DFT results

| compound | system | theory | transition-state entropy at 298 K and 1 bar (relative to the separated reactants, singlet path, step 1 of 2) [J/(mol K)] | zero-point contribution to the transition-state enthalpy (relative to the separated reactants, singlet path, step 1 of 2) [kJ/mol] |
|---|---|---|---|---|
| the gas-phase silylation Rh(hfac)(CO)2 + SiHCl3 → Rh(SiCl3)(CO)2 + Hhfac | Hhfac: hexafluoroacetylacetone (enol), hfac: hexafluoroacetylacetonate | ωB97X-D3(BJ) | -177.4 | -0.5 |